Task: estimate the r²SCAN result for PdPt3Ge4 (Pm, no. 6).
Answer: average distance d_avg from Pt to the 10 nearest atoms 2.748 angstrom and average distance d_avg from Pd to the 10 nearest atoms 2.748 angstrom